1. organosilicate glass (SiCOH) with CH2 as a quarter of its bridges (modelled as Si32C16O48H32), reaction Si-O + CH3OH → Si-OCH3 + H-O of one molecule with one Si-O bond, at one 1.62 Å bond picked as typical, with the attacked Si bonded to 3 O and 1 C, and the leaving O to 2 Si at an angle of 143° to the bond: PBE0-D3(BJ) on r²SCAN+rVV10 geometries (remark: barely checked against measurements; the glass is a bond-switching model; probably about 0.2 eV too low, to judge by coupled cluster on molecules; a higher saddle may lie on the way) TS energy (relative to the isolated molecule and bare glass) 1.80 eV, E_a (from the molecule's lowest state next to the bond) 2.35 eV
2. the aqueous cleavage of the Ge-O bond of Ge(GeH3)3-OGeH3 (a cluster model of germanium's native oxide) by HF with H3O⁺, 3 further explicit waters, etchant at 1 mol/L, its parts already together, associative path: PBE0-D3(BJ)/SMD//B3LYP-D4 (remark: this method missed its lab check; a structure keeps a stray imaginary mode) relative Gibbs energy of the pre-reactive complex (25 °C, separated reactants as zero) -1.2 kJ mol⁻¹
3. a-InGaZnO (In:Ga:Zn = 3:2:1), O atom (bonded to 1 In, 1 Ga and 2 Zn at 1.86 to 2.46 Å), defect-free, quenched sample 4: LAK on r²SCAN geometries (remark: such values missed their lab check; a learned potential made the glass) ¹⁷O quadrupolar coupling constant C_Q 3.59 MHz
4. wurtzite AlN, Si dopant on an Al site adjacent to the Al vacancy, charge 0, spin 1, about C1 symmetry, nucleus: N with 3 Al at 1.81 to 1.82 Å, 3.4 Å from the atom with the most spin: r²SCAN on HSE06 geometries quadrupolar coupling constant C_Q for nitrogen-14 1.15 MHz, atomic spin population (Voronoi partitioning) 0.214 electrons
5. monoclinic ZrO2 (P21/c), Ru on Zr's site: HSE06 (remark: less sure for a partly filled d or f shell; a charge may not be stable; the host's gap may be too narrow) transition level (2-/4-) below E_c 0.26 eV
6. a bilayer of ZrSSe (Se-Zr-S from the bottom) on ZrS2 sliding from AbC AcB to AbC BaC stacking, sites lettered from the bottom, anions in capitals, strained to a common lattice: optB86b-vdW (remark: not checked against measurements; sensitive to the choice of valence shells) E_b in AbC AcB stacking 21.22 meV Å⁻², sliding barrier out of AbC AcB stacking 13.89 meV per unit cell, sliding barrier normalized by interface area, out of AbC AcB stacking 1.184 meV Å⁻², sliding barrier out of AbC BaC stacking 10.78 meV per unit cell, τ_max for interlayer sliding out of AbC AcB stacking 267 MPa
7. bare β-Ga2O3(010), C atom (in C2H6N; bonded to 3 H and N; one of 2 alike) of reacted SiMe2(NMe2)2 (split into C4H12NSi (on Ga and O) and C2H6N (on Ga)), coverage 0.73 per nm²: r²SCAN ΔSCF on r²SCAN+rVV10 geometries (remark: its lab check passed, but had no case like this; the surface is metastable, as it has a lower form; other products may be lower) C 1s core ionization energy (relative to the vacuum level of the surface with no adsorbate, calibrated using one experimental peak) 291.25 eV
8. a-InGaZnO (In:Ga:Zn = 2:3:1), O atom (of a hydroxyl; neighbours Ga at 1.91 Å (which has 5 O), In at 2.37 Å (6 O); H at 0.974 Å; 0.97 Å from the defect) at interstitial H (charge +1; as a hydroxyl; nearest metals Ga at 2.3 Å, Ga at 2.6 Å, In at 2.6 Å, In at 3.0 Å and Ga at 3.0 Å), 1 eV broadening, energy scale calibrated to ZnO's measured peak: r²SCAN with half a core hole (remark: such values missed their lab check; a learned potential made the glass) photon energy at which the O K-edge absorption cross section first reaches 0.25 Mb 533.22 eV, centroid energy of the O K-edge absorption spectrum between 528 and 548 eV 539.92 eV, energy of the 1st of 3 peaks in the oxygen K-edge X-ray absorption spectrum 534.8 eV, hν at the 2nd of 3 O K-edge absorption maxima 538.9 eV, oxygen K-edge NEXAFS peak position (3rd peak out of 3) 540.7 eV
9. TiAlN2 (I41/amd), Cl trapped at a vacancy of Ti, Cl next to 6 N and 3 Ti and 1 Al, one Al atom moved from its own site to a site of Ti, including the vacancy's formation, Cl taken from HCl with release of H2, removed Ti referred to the pure element: r²SCAN+rVV10 on rescaled r²SCAN geometries (remark: not checked against measurements) solution energy without ZPE correction 8.90 eV, ΔE_sol (with r2SCAN ZPE correction) 8.92 eV
10. gas-phase dissociation Zr(tBu)(OMe)3⁻ → Zr(tBu)(OMe)2 + OCH3⁻: ωB97M-V//ωB97X-D3(BJ) (remark: not checked against measurements; the ion is at best metastable) ΔE of dissociation at 0 K 3.21 eV
11. alpha-quartz SiO₂, Hf dopant on a Si site adjacent to a Zr dopant on a Si site, charge +1, spin 1/2, about C1 symmetry, nucleus: Zr with 6 O at 1.90 to 2.82 Å, part of the defect, 2.19 Å from the atom with the most spin: r²SCAN on HSE06 geometries (remark: the isotropic part lacks core polarization; in a test radical the isotropic part was over 25% off the all-electron value) axial hyperfine parameter b of ⁹¹Zr (defined by A∥ = a + 2b) -0.22 MHz
12. TiN(001)/monoclinic HfO₂(010)/TiN(001) capacitor, Ti atom (bonded to 5 N at 1.97 to 2.12 Å and 1 F at 2.37 Å; bonded to the added F; 2.2 Å into the electrode from the electrode's outer plane) at interstitial F (2.3 Å into the electrode from the electrode's outer plane) in a stack: LAK ΔSCF on r²SCAN geometries (remark: atoms' shifts narrowly missed their lab check; one small model of the interface; the stack has a lower, rebuilt form; includes a wider rearrangement of the stack; atoms move off their sites) ΔBE (Ti 2p, same atom, with defect minus without) -0.15 eV
13. ZrN(100) at zero adsorbate coverage, etch step *NH2 + *NH → *N + NH3(g) (NH3 forming from NH2 and a neighbouring NH; once the site has reacted with 3 HF), 1.36 nm² cell: r²SCAN+rVV10 (remark: its electronic state is in doubt; the initial surface may have a lower form) zero-point contribution to ΔE_rxn to the separated products -0.06 eV
14. amorphous In-Zn oxide (In:Zn = 1:3), Zn atom (bonded to 3 O and 1 H; to 4 O without the defect; 1.65 Å from the defect) at an O vacancy holding one H (charge -1; as H on metal; the missing O was bonded to 1 In and 3 Zn; nearest metals Zn at 1.9 Å, Zn at 2.0 Å, Zn at 2.1 Å, In at 2.2 Å and Zn at 3.1 Å): HSE06 on r²SCAN geometries (remark: such values missed their lab check; a learned potential made the glass; it may ionize in a larger cell; metals trap two of the electrons, and in HSE06 such forms are almost never as stable as charge +1; the sign means little, as η is near 1) ⁶⁷Zn C_Q -20.7 MHz
15. TaN (No. 187), one I atom captured by the Ta monovacancy, I next to 6 N and 8 Ta: r2SCAN (remark: not checked against measurements; the small cell strains the interstitial, raising its energy) binding energy of interstitial iodine to the vacancy excluding ZPE (positive for attraction) 10.45 eV, ZPE-corrected binding energy of interstitial iodine to the vacancy (positive for attraction) 10.47 eV
16. B3-type Al₀.₇₅Sc₀.₂₅N with cation-site occupancies of 2.08% Ca and 2.08% Si, stress-free, one quasi-random Al34Sc12SiCaN48 cell: PBEsol (remark: not checked against measurements) relative energy (wurtzite phase = 0) 101.6 meV per formula unit
17. (1̄11) HfF₄ surface, reaction Hf* + 4 F* + Ga(NMe2)3(g) → Hf vacancy + HfF3(NMe2)(g) + GaF(NMe2)2(g) at a top Hf atom (originally bonded to 6 F), 1.78 nm² cell: r²SCAN+rVV10 (remark: this method missed its lab check on which materials etch) overall reaction energy per atom removed 3.32 eV
18. Ta₂N (No. 162), Os diffusing by the vacancy mechanism, on Ta's site, paired with a vacancy of Ta: RPBE on r²SCAN geometries (remark: not checked against measurements; activation energies built on it missed their lab check) migration barrier within the (001) plane 3.25 eV, upper bound on the migration barrier for three-dimensional diffusion 3.44 eV, maximum saddle-point energy of the dopant-moving jumps, with the lowest dopant–vacancy pair as zero 3.09 eV
19. hydrolytic Si–N scission mediated by aqueous H₃PO₄ in a SiF₃-NHSiF₃ cluster representing silicon nitride, 3 further explicit waters, etchant at 1 mol/L, associative path: ωB97M-V/SMD//B3LYP-D4 (remark: this method missed its lab check; no saddle was found, so a constrained structure stands in for it) Gibbs free energy change at 25 °C from the separated reactants to transition state 1 (Si-O bond-forming step) 28.1 kJ mol⁻¹
20. bilayer of GaSe-type Ga2SSe (S-Ga-Ga-Se from the bottom) on SnS2 sliding from AbC AbbA to AbC BccB stacking, sites lettered from the bottom, anions in capitals, strained to a common lattice: rev-vdW-DF2 (remark: not checked against measurements) lattice constant a 3.685 Å, Δ(V_vac,top − V_vac,bottom) 4.3 mV, switchable 2D polarization (half the absolute change in out-of-plane dipole moment per unit area) 0.019 pC/m
21. zinc-blende GaAs (No. 216), Au dopant on a Ga site, charge +1, spin 3/2, about C3v symmetry, nucleus: As with 4 Ga at 2.45 to 2.46 Å, 6.19 Å from the atom with the most spin, mean of 6 alike: HSE06 (remark: the ground state is unsure) ⁷⁵As NQCC 14.0 MHz, electric field gradient asymmetry parameter 0.53, atomic spin population (Voronoi partitioning) 0.045 electrons, N_s↑ − N_s↓ in the atom's PAW sphere 0.001 electrons, PAW-sphere p spin population of the atom 0.027 electrons
22. Si-I, substitutional Ir dopant, charge -1, no free-carrier scattering, 1e20 defects/cm³: r²SCAN + T-matrix and Boltzmann transport (remark: this method missed its lab check on dopants that give free carriers; rough, as its electronic state depends on the k-points) phonon thermal conductivity at 300 K with the defect's mass mismatch but unchanged force constants 59.4 W/mK, lattice thermal conductivity κ_L at 300 K including only the force-constant perturbation of the defect 54.2 W/mK
23. hydroxylated monoclinic HfO2(-111), with 2.3 terminal OH and 2.3 bridging OH per nm², band of the rock of CH3 bonded to Si (the higher in wavenumber of 2 such; 3 modes per cell) at the reacting site after the step O-H* + SiMe3(NMe2) → O-SiMe3* + HNMe2, 1.3 nm² cell: PBEsol (remark: not checked against measurements; the product may have lower forms) absolute IR intensity A per cell (E-field perpendicular to the surface) 0.5 km/mol
24. rutile-phase TiO₂ containing 1 Sb in place of Ti and 1 N in place of O per 16 formula units, lowest arrangement found, stress-free, space group Fmm2: r²SCAN+rVV10 (remark: not checked against measurements) O contribution to the valence band maximum 0.65, N contribution to the valence band maximum 0.24, Ti contribution to the valence band maximum 0.10, Ti weight at the conduction band minimum (CBM) 0.90, O weight at the conduction band minimum (CBM) 0.05
25. interstitial Cu at the Σ5 (310)[001] symmetric tilt grain boundary in rock-salt TiN, one solute atom per 0.57 nm²: r2SCAN (remark: not checked against measurements) change in Griffith work of interfacial separation per solute atom (Rice-Wang, negative if embrittling), solute at the energetically preferred site on either fracture surface -0.88 eV, solute-induced change in work of separation, with the solute at its most stable site on either fracture surface -0.25 J/m^2, energy to transfer the solute from an interstitial site in bulk TiN to its most stable site on either fracture surface -6.54 eV
26. β-Si₃N₄, Si vacancy adjacent to H in an interstitial position, net spin 1 μB at charge -2 and 0 μB at charge -3: HISS (remark: one charge is never the lowest (negative U); from an extrapolated curve; such barriers missed their lab check, and real ones can be far lower) classical hole capture barrier at charge -3 from the configuration coordinate diagram 1.25 eV
27. a-InGaZnO (In:Ga:Zn = 1:4:1), In atom (neighbours O at 2.10, 2.15, 2.21 and 2.58 Å; nearest metal Ga at 2.98 Å; 3.49 Å from the defect) with the most spin in its sphere at an O vacancy holding one H (charge 0; as H on metal; the missing O was bonded to 3 Ga and 1 Zn; nearest metals Ga at 1.7 Å, Ga at 1.9 Å, Ga at 2.5 Å, Zn at 2.7 Å and Ga at 3.6 Å): r2SCAN (remark: not checked against measurements; a learned potential made the glass; it may ionize in a larger cell; this method's Ga and In couplings were 30 to 70% too small in two measured radicals; the isotropic part lacks core polarization; this form is never the stable one in HSE06) ¹¹⁵In isotropic hyperfine coupling constant 6254 MHz, ¹¹⁵In HFCC (smallest-magnitude principal component) 6188 MHz, ¹¹⁵In A-tensor principal value (middle by absolute value) 6195 MHz, ¹¹⁵In HFCC (largest-magnitude principal component) 6378 MHz
28. gas-phase dissociative electron attachment e⁻ + Sn(allyl)Cl₃ → SnCl₃ + allyl⁻: CCSD(T)//ωB97X-D3(BJ) (remark: not checked against measurements) thermodynamic energy threshold E_thr at 0 K 1.87 eV
29. HfN (No. 225), Ru randomly substituted for Hf, 12.0 per 100 lattice sites, or 24% of the Hf sites: PBEsol (remark: not fully relaxed) rms displacement u_rms of atoms from their lattice sites 0.21 Å, maximum principal strain relative to the perfect crystal at equal volume, in any cell, ±2 percentage points 1.6 %
30. tetragonal SrTiO₃, Co dopant on a Ti site, charge -2, spin 3/2, about Ci symmetry, nucleus: Ti with 6 O at 1.81 to 2.05 Å, 3.86 Å from the atom with the most spin, mean of 4 alike: HSE06 (remark: hardly checked against measurements for such a metal; some of the distortion may be the host's own) principal value of A(⁴⁷Ti) with the smallest magnitude -0.91 MHz, ⁴⁷Ti hyperfine matrix eigenvalue with the second-largest absolute value -0.98 MHz, largest-magnitude principal value of the ⁴⁷Ti hyperfine tensor -1.56 MHz, core correction A_1c to the isotropic ⁴⁷Ti HFCC 0.21 MHz
31. C₂H₄NO₂⁻ binding to [Rh(H₂O)₆]³⁺ in water to give [Rh(C₂H₄NO₂)(H₂O)₄]²⁺ with release of 2 H₂O, ligand, in any protonation state: glycinate: r²SCAN-D4/SMD//B3LYP-D4 with no outer waters (remark: the same calculation in ωB97M-V/SMD missed its lab check; the method's mean absolute error on like measurements is 10.1 log units) log10 K_assoc at T = 25 °C 32.9
32. Cl at the Σ17 (530)[001] symmetric tilt grain boundary in bcc W, substituting for W, 1.14 solute atoms per nm²: r2SCAN nearest-neighbor Cl-W distance (shortest) 2.38 Å, Bader partial charge on the Cl solute -0.85 e, increase in normal expansion over the pure, solute-free grain boundary -0.02 Å